Calculated properties

compound & space group & system & method & remark & result \\
\hline
NaCdAs & Pnma, #62 & O_{As}, in the growth that favours it most & r2SCAN with HSE06 band edges & - & ΔEf(q = +1) with the Fermi energy at the VBM 1.31 eV; ΔEf(q = 0) with the Fermi energy at the VBM 1.55 eV \\
Ca4As3 & Pbam & Ge on As's site, site 4f at 0 0.5 0.12, in the growth that favours it most & r2SCAN+rVV10 with HSE06 band edges & further charges may be stable & ΔEf(q = 0) with the Fermi energy at the VBM 0.44 eV; ΔEf(q = -1) with the Fermi energy at the VBM 0.58 eV \\
AgIn2AsS2 & I-4m2, #119 & Ag_{In}, in the growth that favours it most & r2SCAN+rVV10 with HSE06 band edges & further charges may be stable & ΔEf(q = -1) with the Fermi energy at the VBM 2.02 eV; ΔEf(q = -2) with the Fermi energy at the VBM 2.90 eV \\
pyrite-type SnO2 & Pa-3 & O vacancy, in the growth that favours it most & r2SCAN with HSE06 band edges & further charges may be stable & ΔEf(q = +2) with the Fermi energy at the VBM -3.91 eV; ΔEf(q = +1) with the Fermi energy at the VBM -1.36 eV; ΔEf(q = 0) with the Fermi energy at the VBM 1.20 eV \\
BaYCuTe3 & Cmcm, #63 & Ba_{Y}, in the growth that favours it most & r2SCAN+rVV10 with HSE06 band edges & - & ΔEf(q = 0) with the Fermi energy at the VBM 1.42 eV; ΔEf(q = -1) with the Fermi energy at the VBM 1.45 eV \\
Ca2MgAs2 & Cmc2_1, #36 & As_{i}, in the growth that favours it most & r2SCAN+rVV10 with HSE06 band edges & further charges may be stable & ΔEf(q = +3) with the Fermi energy at the VBM 1.69 eV; ΔEf(q = +2) with the Fermi energy at the VBM 1.43 eV; ΔEf(q = +1) with the Fermi energy at the VBM 1.45 eV; ΔEf(q = 0) with the Fermi energy at the VBM 2.27 eV; ΔEf(q = -1) with the Fermi energy at the VBM 2.94 eV; ΔEf(q = -2) with the Fermi energy at the VBM 5.47 eV \\
wurtzite MgTe & - & Te_{i}, in the growth that favours it most & r2SCAN+rVV10 with HSE06 band edges & - & ΔEf(q = +4) with the Fermi energy at the VBM 1.47 eV; ΔEf(q = +3) with the Fermi energy at the VBM 1.02 eV; ΔEf(q = +2) with the Fermi energy at the VBM 0.57 eV; ΔEf(q = +1) with the Fermi energy at the VBM 0.98 eV; ΔEf(q = 0) with the Fermi energy at the VBM 1.58 eV; ΔEf(q = -2) with the Fermi energy at the VBM 6.32 eV \\
SrCuScS3 & Cmcm & Dy on Sr's site, in the growth that favours it most & r2SCAN with HSE06 band edges & - & ΔEf(q = +1) with the Fermi energy at the VBM -0.40 eV; ΔEf(q = 0) with the Fermi energy at the VBM 1.45 eV \\
Ba2Y2O5 & C2/m, #12 & Vac_{Ba}, in the growth that favours it most & r2SCAN with HSE06 band edges & further charges may be stable & ΔEf(q = +2) with the Fermi energy at the VBM 1.39 eV; ΔEf(q = 0) with the Fermi energy at the VBM 2.39 eV; ΔEf(q = -1) with the Fermi energy at the VBM 3.08 eV; ΔEf(q = -2) with the Fermi energy at the VBM 4.21 eV \\
Ti2Ni2AlBi & I-42d, #122 & C_{Bi}, in the growth that favours it most & r2SCAN with HSE06 band edges & further charges may be stable & ΔEf(q = 0) with the Fermi energy at the VBM 5.78 eV; ΔEf(q = -1) with the Fermi energy at the VBM 6.00 eV \\
AgMgGaSe3 & Cm, #8 & F_{Se}, site 2a at 0.5 0 0.72, in the growth that favours it most & r2SCAN+rVV10 with HSE06 band edges & - & ΔEf(q = +1) with the Fermi energy at the VBM 1.16 eV; ΔEf(q = -1) with the Fermi energy at the VBM 3.00 eV \\
CsGaSe3 & P2_1/c, #14 & Cl_{Se}, site 4e at 0.5 0.67 0.69, in the growth that favours it most & r2SCAN+rVV10 with HSE06 band edges & further charges may be stable & ΔEf(q = +1) with the Fermi energy at the VBM 0.16 eV; ΔEf(q = 0) with the Fermi energy at the VBM 1.38 eV; ΔEf(q = -1) with the Fermi energy at the VBM 2.42 eV \\